crystal  space group  functional  lattice constant a [angstrom]  lattice constant b [angstrom]  c [angstrom]  crystal density [g/cc]  mean NN distance [angstrom]
neptunium diantimonide  Cmce, no. 64  PBEsol  6.092  6.041  16.80  10.32  3.011